Q: What does HSE03 give for the (001) surface of Y2HfP3 in I4/mmm (16.3 Å film) (remark: doubtful: it includes the strain energy of another functional's geometry)?
A: The surface energy is 0.78 J m⁻².

Task: estimate the r²SCAN+SOC result for the (100) surface of Ga2STe2 in Imm2 (12.3 Å film) (remark: doubtful: it includes the strain energy of another functional's geometry).
Answer: surface energy 0.34 J m⁻²

Q: What does DFT (r2SCAN) give for the (110) facet of NbMo in Pm3̄m (11.3 Å thick layer)?
A: The surface energy is 2.73 J m⁻².

Task: estimate the r²SCAN+SOC result for the (100) surface of La3SnSb2 in Immm (9.0 Å film).
Answer: surface energy 0.93 J m⁻²

Task: estimate the DFT (PBEsol) result for the (110) facet of ScAuCuGa in F4̄3m (4.5 Å thick layer).
Answer: surface energy 1.31 J m⁻²

Task: estimate the DFT (r2SCAN) result for the (110) facet of Mg₂ZnS₂Se in Cmc2₁ (12.0 Å thick layer).
Answer: surface energy 0.50 J m⁻²

Task: estimate the PET-MAD-S 1.6 (machine-learned potential) result for the (112̄0) facet of FrNbF₆ in R3̄ (8.1 Å thick layer).
Answer: surface energy 0.09 J m⁻²

Task: estimate the DFT (r2SCAN) result for the (101) facet of CoPt₄Ni in P4/mmm (10.5 Å thick layer).
Answer: surface energy 2.04 J m⁻²

Task: estimate the WC result for the (110) facet of FeNi₂ in I4/mmm (8.7 Å thick layer) (remark: doubtful: it includes the strain energy of another functional's geometry).
Answer: surface energy 2.66 J m⁻²

Task: estimate the PET-MAD-S 1.6 (machine-learned potential) result for the (110) facet of Ag₄CuZn₅ in P4/mmm (8.4 Å thick layer).
Answer: surface energy 1.04 J m⁻²

Task: estimate the mBEEF result for the (101̄0) facet of Sr₃InO in P6₃/mmc (12.6 Å thick layer) (remark: doubtful: it includes the strain energy of another functional's geometry).
Answer: surface energy 0.60 J m⁻²

Q: What does MS1 give for the (100) facet of HfO₂ in Pmn2₁ (3.4 Å thick layer) (remark: doubtful: it includes the strain energy of another functional's geometry)?
A: The surface energy is 1.17 J m⁻².

Q: What does r²SCAN-L give for the (001) facet of Mg₃Pd₃Ga₂ in Cmcm (19.6 Å thick layer) (remark: doubtful: it includes the strain energy of another functional's geometry)?
A: The surface energy is 0.95 J m⁻².

Q: What does DFT (r2SCAN) give for the (001) facet of Ta₈Nb₃ in C2/m (10.9 Å thick layer)?
A: The surface energy is 2.91 J m⁻².

Q: What does r²SCAN+D3(BJ) give for the (010) facet of Sc₄CN in C2/m (8.1 Å thick layer)?
A: The surface energy is 2.23 J m⁻².

Q: What does r²SCAN+SOC give for the (010) surface of CaPtAl in Pbcm (11.3 Å film) (remark: doubtful: it includes the strain energy of another functional's geometry)?
A: The surface energy is 1.43 J m⁻².